Simulation summary

compound, space group, case, theory, result
antiperovskite Sr3PbO, Pm-3m, +2% biaxial strain in the (110) plane, GGA-PBEsol, lowest optical phonon at the zone centre (negative if imaginary) 58.45 cm⁻¹
rhombohedral CrAlF6, "R-3, #148", -, r²SCAN, lowest optical phonon at the zone centre (negative if imaginary) 140.5 cm⁻¹
tetragonal HfZr2TiO8, "P-42m, #111", -0.5% biaxial strain parallel to (100), r²SCAN, lowest optical phonon at the zone centre (negative if imaginary) 116.1 cm⁻¹; mean electronic relative permittivity 5.243; long-wavelength refractive index (mean over directions) 2.290
triclinic As2OSeS, "P1, #1", "(010) in-plane biaxial strain of -2.4%, no out-of-plane cell relaxation", r2SCAN+D3(BJ), lowest optical phonon at the zone centre (negative if imaginary) 49.84 cm⁻¹
monoclinic Ga2AlB3N2P4, "Cm, #8", -, GGA-PBEsol, lowest optical phonon at the zone centre (negative if imaginary) 78.04 cm⁻¹
tetragonal AgSn3, "P4/mmm, #123", -, HSEsol+SOC, lowest optical phonon at the zone centre (negative if imaginary) -27.90 cm⁻¹
orthorhombic TaTiSi, "Cmcm, #63", -, MACE-MPA-0 (machine-learned potential), lowest optical phonon at the zone centre (negative if imaginary) 84.73 cm⁻¹
rhombohedral ThOHF, "R-3m, #166", -, SevenNet-0+D3(BJ) (machine-learned potential), lowest optical phonon at the zone centre (negative if imaginary) 63.97 cm⁻¹
orthorhombic Sr2AgHg, "Amm2, #38", -, rev-vdW-DF2, lowest optical phonon at the zone centre (negative if imaginary) 58.00 cm⁻¹
trigonal TiSi3C4, "P3m1, #156", at p = 7.5 GPa, r²SCAN, lowest optical phonon at the zone centre (negative if imaginary) 113.2 cm⁻¹; mean lattice thermal conductivity at 300 K 151.1 W/(m K); lattice thermal conductivity across the c axis at 300 K 197.5 W/(m K); lattice thermal conductivity along the c axis at 300 K 58.29 W/(m K); mean lattice thermal conductivity at 300 K with a single isotope of each element 173.6 W/(m K)
KAg3ZrSe4, P-43m, -, GAM, lowest optical phonon at the zone centre (negative if imaginary) 33.13 cm⁻¹; mean electronic relative permittivity 4.760; long-wavelength refractive index (mean over directions) 2.182; birefringence (extraordinary less ordinary index) 0.000
monoclinic Rb2HfBr4I2, "C2/m, #12", "+2.4% strain along [010], no Poisson relaxation", r²SCAN, lowest optical phonon at the zone centre (negative if imaginary) 17.24 cm⁻¹; mean electronic relative permittivity 3.236; long-wavelength refractive index (mean over directions) 1.799
monoclinic SbNO, "Cc, #9", -, PET-MAD-S 1.6 (machine-learned potential), lowest optical phonon at the zone centre (negative if imaginary) 142.1 cm⁻¹
monoclinic InAlCl6, "C2, #5", -, HSE06+D3, lowest optical phonon at the zone centre (negative if imaginary) 84.10 cm⁻¹
B-Nb2O5, C2/c, -, MACE-MPA-0 (machine-learned potential), lowest optical phonon at the zone centre (negative if imaginary) 73.50 cm⁻¹
hexagonal AgCuAl2O4, "P-6m2, #187", -, GGA-PBEsol, lowest optical phonon at the zone centre (negative if imaginary) 63.21 cm⁻¹; mean electronic relative permittivity 5.831; long-wavelength refractive index (mean over directions) 2.415; birefringence (extraordinary less ordinary index) -0.245
EuOH, R-3m, -1.5% biaxial strain in the (0001) plane, PET-OMat-S (machine-learned potential), lowest optical phonon at the zone centre (negative if imaginary) 94.46 cm⁻¹
monoclinic Ta2Nb7, "C2/m, #12", -1% biaxial strain parallel to (100), r²SCAN, lowest optical phonon at the zone centre (negative if imaginary) 81.63 cm⁻¹
SrCaY2Au4Zn4, C2/m, "+2.4% biaxial strain in the (001) plane, other dimensions held", MACE-MPA-0 (machine-learned potential), lowest optical phonon at the zone centre (negative if imaginary) 39.54 cm⁻¹
K2BiIO6, Fm-3m, -, LDA, lowest optical phonon at the zone centre (negative if imaginary) -119.9 cm⁻¹
NaTe, R3m, -, GGA-PBEsol, lowest optical phonon at the zone centre (negative if imaginary) 45.73 cm⁻¹
rhombohedral V3Mo3Ni2, "R32, #155", -, r²SCAN, lowest optical phonon at the zone centre (negative if imaginary) 127.2 cm⁻¹
monoclinic K2GeBr4, "C2/m, #12", "(001) in-plane biaxial strain of +1%, no out-of-plane cell relaxation", r²SCAN, lowest optical phonon at the zone centre (negative if imaginary) -78.20 cm⁻¹; mean electronic relative permittivity 3.675; long-wavelength refractive index (mean over directions) 1.917
triclinic In2AlGaB2Sb6, "P1, #1", -, PET-OMat-S (machine-learned potential), lowest optical phonon at the zone centre (negative if imaginary) 40.28 cm⁻¹